Computed values

Q: What does r²SCAN on r²SCAN+rVV10 geometries give for the adsorbed product of the step N-H* + Hf(NMe2)4 → N-Hf(NMe2)3* + HNMe2 on aminated m-HfO2(001) with 3.8 bridging NH2/nm² and 3.8 bridging OH/nm² (adsorbed at an areal density of 0.95/nm²) (remark: the surface is metastable, as it has a lower form; the product may have lower forms)?
A: The shift of the vacuum level by the adsorbate (relative to the adsorbate-free surface) is -0.01 eV.

Q: What does r²SCAN+rVV10 give for OH-terminated MgO(111) (initial bridging hydroxyl density 13.1 nm⁻²) with HF adsorbed at a coverage of 4.4 nm⁻² (0.92 nm² surface cell) (remark: a rebuilt layer, which a real surface needn't reach)?
A: The mean Bader charge (added H bonded to 1 O) is 0.63 e and the mean H-O bond length (added H bonded to 1 O) is 0.975 Å.

Q: What does HSE06 (relaxed in HSE06) give for O vacancy in amorphous In–Ga–O with a cation ratio In:Ga of 3:1 (remark: a learned potential made the glass; probably too shallow; leaves out levels buried in the valence band; some of its traps are shallow in r2SCAN, and may ionise in a larger cell)?
A: The standard deviation over sites of the filled Kohn-Sham defect level (charge 0) is 0.27 eV.

Q: What does rev-vdW-DF2 give for dissociation of adsorbed CH3NH into CH2NH* and H* on Si-terminated NiSi2(111) (remark: not checked against measurements)?
A: The reaction energy (each species adsorbed separately) is 0.64 eV.

Q: What does r²SCAN+rVV10 give for the reaction O-H* + AlMe2(OiPr) → O-AlMe(OiPr)* + CH4 (first ligand exchange) on OH-covered a-InGaZnO4 with 6.9 OH sites per nm² (1.16 nm² supercell) (remark: one patch of a glass that a learned potential made)?
A: The highest occupied level of the slab (before the step, relative to vacuum) is -5.86 eV, the lowest unoccupied level of the slab (before the step, relative to vacuum) is -3.99 eV, the highest occupied level of the slab (after the step, with any gaseous product gone, relative to vacuum) is -5.75 eV and the lowest unoccupied level of the slab (after the step, with any gaseous product gone, relative to vacuum) is -3.94 eV.

Q: What does r2SCAN give for Ga on C's site in C in Fd-3m (net spin 2 μB at charge +1 and 1 μB at charge 0) (remark: one charge would lose its carrier to a band; such values missed their lab check)?
A: The relaxation energy (charge +1, from the geometry of charge 0) is 0.09 eV, the Huang Rhys factor (charge +1, from the geometry of charge 0) is 1.5, the effective phonon energy (charge +1, along the +1/0 configuration coordinate) is 59 meV, the relaxation energy (charge 0, from the geometry of charge +1) is 0.08 eV, the Huang Rhys factor (charge 0, from the geometry of charge +1) is 1.0 and the effective phonon energy (charge 0, along the +1/0 configuration coordinate) is 73 meV.

Q: What does r²SCAN-D4//ωB97X-D3(BJ) give for the reaction CH2SiH3(g) + e⁻ → SiH2CH2(g) + H⁻(g) (parent molecule: silylmethyl radical) (remark: not checked against measurements)?
A: The thermochemical threshold energy at 0 K is 1.84 eV.

Q: What does harmonic transition-state theory on optB88-vdW//rev-vdW-DF2 give for *BH2F → *BH2 + *F over Rh(211) (remark: the same calculation in rev-vdW-DF2 missed its lab check on barriers; only an estimate, as no saddle converged)?
A: The log10 of the forward rate constant in s⁻¹ (200 °C) is -8.6, the log10 of the forward rate constant in s⁻¹ (300 °C) is -4.8, the log10 of the forward rate constant in s⁻¹ (400 °C) is -2.1, the log10 of the backward rate constant in s⁻¹ (300 °C, per site at unit coverages) is -0.3 and the log10 of the reaction probability per collision from the gas (300 °C) is -3.9.

Q: What does r²SCAN-D4//PBE0-D3(BJ) give for the gas-phase reaction BMe2(O2CH) → BHMe2 + CO2 (remark: not checked against measurements)?
A: The activation enthalpy at 298 K (one step) is 125.5 kJ/mol.

Q: What does B2GP-PLYP-D3(BJ)//ωB97X-D3(BJ) give for the electron-induced heterolytic cleavage SF3Cl → SF3⁺ + Cl⁻ in the gas phase (remark: not checked against measurements)?
A: The thermochemical threshold energy at 0 K is 7.09 eV.

Q: What does ωB97M-V without VV10//ωB97X-D3(BJ) give for gaseous AlBr3(SMe2) (name: tribromo(dimethyl sulfide)aluminium) (remark: not checked against measurements)?
A: The mean static electronic polarizability is 19.9 Å³.

Task: estimate the scalar-relativistic ωB97M-V result for a neutral Si atom interacting with a neutral Ga atom in vacuum (lowest-energy state found, with respect to the isolated atoms) (remark: not checked against measurements).
Answer: interaction energy (1.1 Å apart) 42.76 eV, interaction energy (1.2 Å apart) 28.44 eV, interaction energy (1.3 Å apart) 18.80 eV, interaction energy (1.4 Å apart) 12.14 eV, interaction energy (1.5 Å apart) 7.493 eV and interaction energy (1.6 Å apart) 4.278 eV

Task: estimate the rev-vdW-DF2 with spin-orbit coupling result for monolayer α-In2Se3 (tetrahedral side up) atop monolayer α-In2Se3 (tetrahedral side down) in the AbBcA BaCcB arrangement (biaxially strained by -4%, stacking written from the bottom layer up, anion sites capitalized) (remark: not checked against measurements; a layer's own planes slip at some shifts, so it may keep its form only by symmetry).
Answer: valence band maximum relative to the vacuum above (at Γ) -4.812 eV, share of the valence band maximum on layer 1 from the bottom 57 %, share of the valence band maximum on layer 2 from the bottom 43 %, conduction band minimum relative to the vacuum above (at Γ) -4.430 eV, share of the conduction band minimum on layer 1 from the bottom 48 % and share of the conduction band minimum on layer 2 from the bottom 52 %

Q: What does r²SCAN+rVV10 give for the reaction Cu* + TiCl4(g) → [1 Ti in Cu's place, with 3 Cl adsorbed]* + CuCl(g) at a top Cu atom (originally bonded to 1 O) on unpassivated Cu2O(111) surface (1.24 nm² surface cell) (remark: not checked against measurements; a state may be metastable)?
A: The reaction energy of the conversion is -1.16 eV.

Q: What does RPBE give for vanadium on a lattice site in bcc elemental tantalum (remark: the same calculation in PBEsol missed its lab check)?
A: The isotropic principal value of the elastic dipole (positive if it expands the crystal) is -5.0 eV.

Task: estimate the HSE06-D3(BJ)//r²SCAN+rVV10 result for the etch step (*O)3Si(CF3) + HF(g) → (*O)3SiF + CHF3(g) (HF replacing CF3) on SiO2(101) surface in the α-cristobalite phase with a silanol number of 4.9 OH/nm² (single silanols) (1.63 nm² surface cell).
Answer: lowest unoccupied level of the slab (after the step, with any gaseous product gone, relative to vacuum) -1.40 eV

Task: estimate the rev-vdW-DF2 result for Mo(N(CH3)2)* → Mo* + N(CH3)2* on Mo(110) (remark: this method puts whole depositions too far uphill).
Answer: reaction energy (each species adsorbed separately) -0.13 eV

Q: What does PBEsol give for pseudomorphic V on Nb(110) (remark: the same calculation in r2SCAN+rVV10 missed its lab check on wetting; the program warned about an electronic state)?
A: The binding energy per atom of the first monolayer against free atoms (positive if bound) is 5.58 eV.

Q: What does r2SCAN give for a self-supporting film (orientation (111), thickness 3.01 nm) of RhAl (rhodium aluminide) in #221 (35-atomic-layer slab, Al termination on both surfaces, 300 K, current ∥ [10-1], atomic-sphere projection)?
A: The share of the ballistic conductance (layer 1 from the top, Al) is 1.9 %, the share of the ballistic conductance (layer 2 from the top, Rh) is 8.1 %, the share of the ballistic conductance (layer 3 from the top, Al) is 0.9 %, the share of the ballistic conductance (layer 4 from the top, Rh) is 4.7 %, the share of the ballistic conductance (layer 5 from the top, Al) is 0.4 % and the share of the ballistic conductance (layer 6 from the top, Rh) is 4.5 %.

Task: estimate the ωB97M-V//ωB97X-D3(BJ) result for gaseous CF3SF5 (name: trifluoromethylsulfur pentafluoride).
Answer: change in the cation's energy on relaxing from the neutral's geometry (the cation is in loosely held pieces) -3.34 eV

Task: estimate the DD-r²SCAN result for Si on N's site next to interstitial H in β-Si3N4 in P63/m (in its lowest form at each charge) (remark: not checked against measurements).
Answer: relaxation volume (charge 0) 15.2 Å³, slope of the formation energy with tensile biaxial strain in the (001) plane (charge 0) -363 meV/%, slope of the formation energy with tensile strain under uniaxial stress along [100] (charge 0, minimum over orientations) -225 meV/% and slope of the formation energy with tensile strain under uniaxial stress along [100] (charge 0, maximum over orientations) 40 meV/%

Task: estimate the ωB97M-V/SMD//B3LYP-D4 result for the aqueous cleavage of the Si-Cl bond of Si(SiH3)3-Cl (a cluster model of silicon after a halogen's etch) by water (helped by HF) (3 further explicit waters, etchant at 1 mol/L, associative path) (remark: this method missed its lab check; the vibrations don't confirm a saddle).
Answer: Gibbs energy of the first transition state relative to the separated reactants (Si-O forms, 25 °C) 34.6 kJ/mol

Task: estimate the HISS result for an O2 molecule at an interstitial site in amorphous InGaZnO with an In:Ga:Zn ratio of 2:1:1 (for EF at the CB minimum and a reservoir of O2 gas, at the edge of a void where it settles at charge 0 as triplet O2, one O having zero metal coordination and its partner attached to Zn at 2.49 Å) (remark: a learned potential made the glass; not checked against measurements, and a related check on crystals missed; without dispersion; one site in one model; includes a lasting rearrangement of the glass).
Answer: formation energy (charge -2) -0.11 eV

Task: estimate the HSE06 on r²SCAN+rVV10 geometries result for a freestanding (100)-oriented brookite (Pbca) TiO2 film 6 cation layers thick (indices referred to a 9.2 × 5.4 × 5.1 Å cell, in-plane lattice parameters optimized, as-cut areas used, clean surfaces) (remark: not checked against measurements; the k-mesh can miss a band edge).
Answer: electron affinity (from the bulk band edge, mean of both faces) 5.01 eV

Q: What does PBEsol ΔSCF on r²SCAN geometries give for an N atom (bonded to 5 Ti at 1.98 to 2.35 Å; 2.5 Å from the defect's centre; in the electrode's outer plane) at interstitial N (1.7 Å into the monoclinic HfO2(010) from the electrode's outer plane) in a stack of TiN(001)/m-HfO2(010)/TiN(001) stack with 3.7 extra O atoms per nm² (remark: atoms' shifts narrowly missed their lab check; one small model of the interface; includes a wider rearrangement of the stack)?
A: The core-level N 1s binding-energy shift (relative to the same atom without the defect) is -0.29 eV, the initial-state part of the N 1s shift (relative to the same atom without the defect) is -0.28 eV and the final-state (screening) part of the N 1s shift (relative to the same atom without the defect) is -0.01 eV.

Q: What does rev-vdW-DF2 give for the band of the Si-H stretch of SiH bonded to three C (the higher in wavenumber of 2 such; 2 modes per cell) at the reacting site after the step Si-H* + HfCl4 → Si-HfCl3* + HCl on (0001) face of 4H-SiC with each surface silicon capped by a single hydrogen atom (cell area 1.0 nm²) (remark: the product may have lower forms)?
A: The harmonic wavenumber (intensity-weighted mean) is 2172 cm-1.

Task: estimate the PBEsol on r²SCAN geometries result for the model's only Ta atom bonded to four N and two O in the electrode in a stack of amorphous HfO2 sandwiched between TaN(001) electrodes with 4.8 additional O atoms/nm² (remark: atoms' shifts narrowly missed their lab check; one small model of the interface; the stack has a lower, rebuilt form).
Answer: initial-state Ta 4f binding-energy shift (relative to the mean line inside the electrode) 1.02 eV

Task: estimate the r2SCAN result for F_i at the Σ5 (310)[001] STGB of CsCl-type NiAl (one solute per 0.78 nm² of boundary area) (remark: not checked against measurements; the host has moments that may be an artifact).
Answer: Rice-Wang change in the work of separation per solute atom (negative if embrittling) (solute at its most stable site on either fracture surface) -2.58 eV, change in the work of separation per area (solute at its most stable site on either fracture surface) -0.53 J/m² and free-surface segregation energy from an interstitial site in bulk NiAl (negative if bound) (solute at its most stable site on either fracture surface) -4.84 eV

Q: What does PBE0-D3(BJ)//ωB97X-D3(BJ) give for AlCl(NiPr2)⁻ formation by electron attachment to gas-phase AlCl2(NiPr2) with loss of a neutral chlorine atom (remark: not checked against measurements)?
A: The thermochemical threshold energy at 0 K is 3.35 eV.

Task: estimate the r²SCAN ΔSCF on r²SCAN+rVV10 geometries result for a Mo atom (in ClMoO2; bonded to 2 O and Cl, and to O of the surface) of the adsorbed product of the step MoO2Cl2 → MoO2Cl* + Cl* on Ru(0001) slab with an ordered (2×2) overlayer of O adatoms in threefold hcp positions (¼ monolayer) (adsorbed at an areal density of 0.99/nm²) (remark: not checked against measurements; the product may have lower forms; less sure for a transition metal in a compound).
Answer: core-level Mo 3d5/2 binding-energy shift (relative to Mo bonded to 2 O and 2 Cl in gaseous MoO2Cl2, after adding the adsorbate-free surface's work function) -4.39 eV, initial-state part of the Mo 3d5/2 shift (relative to Mo bonded to 2 O and 2 Cl in gaseous MoO2Cl2, after adding the adsorbate-free surface's work function) -0.66 eV and final-state (screening) part of the Mo 3d5/2 shift (relative to Mo bonded to 2 O and 2 Cl in gaseous MoO2Cl2, after adding the adsorbate-free surface's work function) -3.73 eV

Task: estimate the r²SCAN+rVV10 result for adsorbed H atom on the bare (111) surface of iridium (areal density of adsorbates: 0.98 nm⁻²) (remark: this method missed its lab check).
Answer: adsorption energy (negative if bound) -2.87 eV and adsorption energy (against half a free H2 molecule) -0.53 eV

Task: estimate the r²SCAN+rVV10 result for a full inhibitor layer of butanethiol (bound by BuSH + OH* → C4H9S* + H2O) on amorphous Ta2O5 with 4.7 OH per nm² (1.27 nm² cell, 3.1 molecules per nm²) (remark: one patch of a glass that a learned potential made; the full layer is unfavourable at 200 °C and 100 Pa; the slab has a lower form).
Answer: diameter of the widest opening once the most weakly held molecule is removed 3.6 Å, fraction of the surface covered by the molecules' van der Waals spheres 0.87, diameter of the widest opening 2.2 Å and mean height of the molecules' top atoms above the surface 3.6 Å